Simulation summary

According to optB88-vdW//rev-vdW-DF2, the reaction 3 MoO2I2(g) → Mo(s) + 2 MoOI3(g) + 2 O2(g) (remark: this method missed its lab check, putting depositions too far uphill) has an electronic reaction energy of 10.13 eV, a reaction free energy with each gas at 1 bar (200 °C) of 9.27 eV, a reaction free energy with each gas at 1 bar (300 °C) of 9.10 eV and a reaction free energy with each gas at 1 bar (400 °C) of 8.92 eV. At the r2SCAN+rVV10//rev-vdW-DF2 level, the reaction Ni(dmap)2(g) + 1/3 Si3H8(g) → NiSi(s) + 2 CH3N(CH3)CH2C(CH3)O(g) + 7/3 H2(g) (dmap: 1-dimethylamino-2-propoxide) (remark: this method missed its lab check, putting depositions too far uphill) shows an electronic reaction energy of 0.18 eV, a reaction free energy with each gas at 1 bar (200 °C) of -2.53 eV, a reaction free energy with each gas at 1 bar (300 °C) of -3.02 eV and a reaction free energy with each gas at 1 bar (400 °C) of -3.51 eV. According to rev-vdW-DF2, the reaction Ru(CH2CHCHCH2)(PhEt)(g) + 11/3 O3(g) → Ru(s) + PhEt(g) + 4 CO2(g) + 3 H2O(g) (PhEt: ethylbenzene) (remark: this method missed its lab check, putting depositions too far uphill) has an electronic reaction energy of -29.14 eV, a reaction free energy with each gas at 1 bar (200 °C) of -31.29 eV, a reaction free energy with each gas at 1 bar (300 °C) of -31.77 eV and a reaction free energy with each gas at 1 bar (400 °C) of -32.25 eV. At the optB88-vdW//rev-vdW-DF2 level, the reaction Co(iPr-dad)2(g) + 2 SiHCl3(g) → CoSi(s) + SiCl4(g) + 4 CH3CHCH2(g) + 4 HCN(g) + 2 H2(g) + 2 HCl(g) (iPr-dad: 1,4-diisopropyl-1,4-diazabutadiene) (remark: this method missed its lab check, putting depositions too far uphill) shows an electronic reaction energy of 8.55 eV, a reaction free energy with each gas at 1 bar (200 °C) of -0.11 eV, a reaction free energy with each gas at 1 bar (300 °C) of -1.69 eV and a reaction free energy with each gas at 1 bar (400 °C) of -3.26 eV. At the r2SCAN+rVV10//rev-vdW-DF2 level, the reaction Ru(Me-amd)2(CO)2(g) + 3 [AlH(CH3)2]2(g) → RuAl6(s) + 2 CH3CHNCH3(g) + CH2NH(g) + HCN(g) + 2 CO(g) + 3 H2(g) + 12 CH3(g) (Me-amd: N,N'-dimethylacetamidinate) (remark: this method missed its lab check, putting depositions too far uphill) shows an electronic reaction energy of 24.56 eV, a reaction free energy with each gas at 1 bar (200 °C) of 11.67 eV, a reaction free energy with each gas at 1 bar (300 °C) of 9.33 eV and a reaction free energy with each gas at 1 bar (400 °C) of 7.02 eV. According to RPBE//rev-vdW-DF2, the reaction TaCl₅(g) + 13/2 SiHCl₃(g) → TaSi₂(s) + 9/2 SiCl₄(g) + 13/2 HCl(g) (remark: this method missed its lab check, putting depositions too far uphill) has an electronic reaction energy of 3.93 eV, a reaction free energy with each gas at 1 bar (200 °C) of 2.13 eV, a reaction free energy with each gas at 1 bar (300 °C) of 1.78 eV and a reaction free energy with each gas at 1 bar (400 °C) of 1.43 eV. At the rev-vdW-DF2 level, the reaction 2 RuCp2(g) + 3 SiH3CH3(g) → Ru2Si3(s) + 23/2 C2H2(g) + 15/2 H2(g) (remark: this method missed its lab check, putting depositions too far uphill) shows an electronic reaction energy of 23.52 eV, a reaction free energy with each gas at 1 bar (200 °C) of 11.95 eV, a reaction free energy with each gas at 1 bar (300 °C) of 9.88 eV and a reaction free energy with each gas at 1 bar (400 °C) of 7.78 eV. At the r2SCAN+rVV10//rev-vdW-DF2 level, the reaction NiCp(NO)(g) + Si2H6(g) → NiSi2(s) + 2 C2H2(g) + CO(g) + 2 H2(g) + NH3(g) (remark: this method missed its lab check, putting depositions too far uphill) shows an electronic reaction energy of 0.94 eV, a reaction free energy with each gas at 1 bar (200 °C) of -1.82 eV, a reaction free energy with each gas at 1 bar (300 °C) of -2.37 eV and a reaction free energy with each gas at 1 bar (400 °C) of -2.92 eV. At the r2SCAN+rVV10//rev-vdW-DF2 level, the reaction Rh(CH2CHCHCH2)Cp(g) + 9 O2(g) → Rh(s) + 9 CO2(g) + 11/2 H2(g) (remark: this method missed its lab check, putting depositions too far uphill) shows an electronic reaction energy of -35.91 eV, a reaction free energy with each gas at 1 bar (200 °C) of -38.86 eV, a reaction free energy with each gas at 1 bar (300 °C) of -39.34 eV and a reaction free energy with each gas at 1 bar (400 °C) of -39.83 eV. At the RPBE//rev-vdW-DF2 level, the reaction 2 RuSi(s) + SiH3CH3(g) → Ru2Si3(s) + H2(g) + CH4(g) (remark: not checked against measurements) shows an electronic reaction energy of -0.89 eV, a reaction free energy with each gas at 1 bar (200 °C) of -1.28 eV, a reaction free energy with each gas at 1 bar (300 °C) of -1.36 eV and a reaction free energy with each gas at 1 bar (400 °C) of -1.45 eV. According to rev-vdW-DF2, the reaction 1/2 [Cu(iPr-amd)]2(g) + 7/2 [Al(CH3)2Cl]2(g) + 7/2 H2(g) → CuAl2(s) + Al(iPr-amd)(CH3)2(g) + 4 Al(CH3)3(g) + 7 HCl(g) (iPr-amd: N,N'-diisopropylacetamidinate) (remark: this method missed its lab check, putting depositions too far uphill) has an electronic reaction energy of 10.31 eV, a reaction free energy with each gas at 1 bar (200 °C) of 6.39 eV, a reaction free energy with each gas at 1 bar (300 °C) of 5.62 eV and a reaction free energy with each gas at 1 bar (400 °C) of 4.87 eV. According to optB88-vdW//rev-vdW-DF2, the reaction 20 Mo(s) + Mo((CH3)3CN)2Cl2(g) → MoCl2(s) + 8 Mo2C(s) + 2 Mo2N(s) + 9 H2(g) (remark: this method missed its lab check, putting depositions too far uphill) has an electronic reaction energy of -3.32 eV, a reaction free energy with each gas at 1 bar (200 °C) of -9.70 eV, a reaction free energy with each gas at 1 bar (300 °C) of -10.57 eV and a reaction free energy with each gas at 1 bar (400 °C) of -11.48 eV. According to optB88-vdW//rev-vdW-DF2, the reaction 2 NiCp2(g) + SiH3CH3(g) → Ni2Si(s) + 4 CpH(g) + 1/2 C2H4(g) (remark: this method missed its lab check, putting depositions too far uphill) has an electronic reaction energy of -2.51 eV, a reaction free energy with each gas at 1 bar (200 °C) of -3.39 eV, a reaction free energy with each gas at 1 bar (300 °C) of -3.60 eV and a reaction free energy with each gas at 1 bar (400 °C) of -3.79 eV. At the RPBE//rev-vdW-DF2 level, the reaction 3 Rh(acac)(CO)2(g) + 8 SiH3Cl(g) → Rh3Si4(s) + 3 CH3CCH(g) + 4 SiCl2(g) + 3 CH2CO(g) + 6 CO(g) + 21/2 H2(g) + 3 H2O(g) (acac: acetylacetonate) (remark: this method missed its lab check, putting depositions too far uphill) shows an electronic reaction energy of 12.16 eV, a reaction free energy with each gas at 1 bar (200 °C) of -1.49 eV, a reaction free energy with each gas at 1 bar (300 °C) of -4.06 eV and a reaction free energy with each gas at 1 bar (400 °C) of -6.62 eV. At the r2SCAN+rVV10//rev-vdW-DF2 level, the reaction NbH3Cp2(g) + 2 SiH3CH3(g) → NbSi2(s) + 2 CpH(g) + 5/2 H2(g) + 2 CH4(g) (remark: this method missed its lab check, putting depositions too far uphill) shows an electronic reaction energy of -1.07 eV, a reaction free energy with each gas at 1 bar (200 °C) of -3.00 eV, a reaction free energy with each gas at 1 bar (300 °C) of -3.41 eV and a reaction free energy with each gas at 1 bar (400 °C) of -3.82 eV. At the RPBE//rev-vdW-DF2 level, the reaction Ir(EtCp)(CO)2(g) + 1/2 O3(g) → Ir(s) + cyclo[C(CHCH3)CHCHCHCH](g) + 2 CO(g) + 1/2 O2(g) + 1/2 H2O(g) (remark: this method missed its lab check, putting depositions too far uphill) shows an electronic reaction energy of 0.37 eV, a reaction free energy with each gas at 1 bar (200 °C) of -1.62 eV, a reaction free energy with each gas at 1 bar (300 °C) of -2.00 eV and a reaction free energy with each gas at 1 bar (400 °C) of -2.37 eV. According to optB88-vdW//rev-vdW-DF2, the reaction 2 RhAl(s) + [RhCl3]2(g) → 2 AlCl3(s) + 4 Rh(s) (remark: this method missed its lab check, putting depositions too far uphill) has an electronic reaction energy of -8.08 eV, a reaction free energy with each gas at 1 bar (200 °C) of -6.66 eV, a reaction free energy with each gas at 1 bar (300 °C) of -6.38 eV and a reaction free energy with each gas at 1 bar (400 °C) of -6.11 eV. At the optB88-vdW//rev-vdW-DF2 level, the reaction 3/2 RuSi(s) + Ru(dmbd)(CO)3(g) → 3/2 SiO2(s) + 5/2 Ru(s) + 13/2 C(s) + 5/2 CH4(g) (dmbd: 2,3-dimethylbutadiene) (remark: this method missed its lab check, putting depositions too far uphill) shows an electronic reaction energy of -9.35 eV, a reaction free energy with each gas at 1 bar (200 °C) of -9.54 eV, a reaction free energy with each gas at 1 bar (300 °C) of -9.56 eV and a reaction free energy with each gas at 1 bar (400 °C) of -9.57 eV. At the rev-vdW-DF2 level, the reaction Pt(CH3)3Cp(g) + 1/3 Si3H8(g) → PtSi(s) + CpH(g) + 3/2 C2H4(g) + 7/3 H2(g) (remark: this method missed its lab check, putting depositions too far uphill) shows an electronic reaction energy of -1.37 eV, a reaction free energy with each gas at 1 bar (200 °C) of -3.66 eV, a reaction free energy with each gas at 1 bar (300 °C) of -4.07 eV and a reaction free energy with each gas at 1 bar (400 °C) of -4.47 eV. According to RPBE//rev-vdW-DF2, TiBr₄(g) + 2 SiH₄(g) → TiSi₂(s) + 2 H₂(g) + 4 HBr(g) (remark: this method missed its lab check, putting depositions too far uphill) has an electronic reaction energy of 3.19 eV, a reaction free energy with each gas at 1 bar (200 °C) of 1.41 eV, a reaction free energy with each gas at 1 bar (300 °C) of 1.07 eV and a reaction free energy with each gas at 1 bar (400 °C) of 0.72 eV. At the RPBE//rev-vdW-DF2 level, the reaction Co(acac)2(g) + 2 SiH3Cl(g) → CoSi2(s) + 2 CH3CCH(g) + 2 HCHO(g) + 2 CO(g) + 3 H2(g) + 2 HCl(g) (acac: acetylacetonate) (remark: this method missed its lab check, putting depositions too far uphill) shows an electronic reaction energy of 7.17 eV, a reaction free energy with each gas at 1 bar (200 °C) of 0.78 eV, a reaction free energy with each gas at 1 bar (300 °C) of -0.38 eV and a reaction free energy with each gas at 1 bar (400 °C) of -1.54 eV. At the RPBE//rev-vdW-DF2 level, the reaction Sc(Me-amd)Cp2(g) + 4 [Al(CH3)2Cl]2(g) → Al3Sc(s) + AlCp(g) + 4 Al(CH3)Cl2(g) + 17/5 CpH(g) + CH3NCCH2(g) + HCN(g) + 59/5 H2(g) (Me-amd: N,N'-dimethylacetamidinate) (remark: this method missed its lab check, putting depositions too far uphill) shows an electronic reaction energy of 17.11 eV, a reaction free energy with each gas at 1 bar (200 °C) of 4.57 eV, a reaction free energy with each gas at 1 bar (300 °C) of 2.46 eV and a reaction free energy with each gas at 1 bar (400 °C) of 0.36 eV. According to RPBE//rev-vdW-DF2, the reaction WBr5(g) + 2 SiH3N(CH3)2(g) → WSi2(s) + 2 HN(CH3)2(g) + 5/2 Br2(g) + 2 H2(g) (remark: this method missed its lab check, putting depositions too far uphill) has an electronic reaction energy of 2.33 eV, a reaction free energy with each gas at 1 bar (200 °C) of 0.52 eV, a reaction free energy with each gas at 1 bar (300 °C) of 0.14 eV and a reaction free energy with each gas at 1 bar (400 °C) of -0.23 eV. At the optB88-vdW//rev-vdW-DF2 level, the reaction 4 [Al(N(CH3)2)3]2(g) + TaI5(g) → Al3Ta(s) + 5 Al(N(CH3)2)2I(g) + 7 HN(CH3)2(g) + 7 CH3NCH2(g) (remark: this method missed its lab check, putting depositions too far uphill) shows an electronic reaction energy of 17.99 eV, a reaction free energy with each gas at 1 bar (200 °C) of 5.15 eV, a reaction free energy with each gas at 1 bar (300 °C) of 2.67 eV and a reaction free energy with each gas at 1 bar (400 °C) of 0.21 eV. At the RPBE//rev-vdW-DF2 level, the reaction Mo(PF₃)₆(g) + 2 SiH₃CH₃(g) → MoSi₂(s) + 6 PF₃(g) + 2 H₂(g) + 2 CH₄(g), per Mo(PF₃)₆ consumed (remark: this method missed its lab check, putting depositions too far uphill) shows an electronic reaction energy of -0.20 eV, a reaction free energy with each gas at 1 bar (200 °C) of -5.39 eV, a reaction free energy with each gas at 1 bar (300 °C) of -6.39 eV and a reaction free energy with each gas at 1 bar (400 °C) of -7.37 eV. At the rev-vdW-DF2 level, the reaction Ir(acac)3(g) + Al(CH3)3(g) → IrAl(s) + 6 C2H4(g) + 6 CO(g) + 3 H2(g) (acac: acetylacetonate) (remark: this method missed its lab check, putting depositions too far uphill) shows an electronic reaction energy of 9.49 eV, a reaction free energy with each gas at 1 bar (200 °C) of -1.03 eV, a reaction free energy with each gas at 1 bar (300 °C) of -2.93 eV and a reaction free energy with each gas at 1 bar (400 °C) of -4.83 eV. According to rev-vdW-DF2, the reaction Ta(CH3)3Cl2(g) + H2(g) → Ta(s) + 3 CH3(g) + 2 HCl(g) (remark: this method missed its lab check, putting depositions too far uphill) has an electronic reaction energy of 6.50 eV, a reaction free energy with each gas at 1 bar (200 °C) of 4.21 eV, a reaction free energy with each gas at 1 bar (300 °C) of 3.79 eV and a reaction free energy with each gas at 1 bar (400 °C) of 3.38 eV. According to rev-vdW-DF2, the reaction 1/2 IrAl(s) + Al(CH3CH(CH2)CH3)3(g) → 1/2 IrAl3(s) + 21/4 C(s) + 27/4 CH4(g) (remark: this method missed its lab check, putting depositions too far uphill) has an electronic reaction energy of -3.01 eV, a reaction free energy with each gas at 1 bar (200 °C) of -6.89 eV, a reaction free energy with each gas at 1 bar (300 °C) of -7.61 eV and a reaction free energy with each gas at 1 bar (400 °C) of -8.30 eV.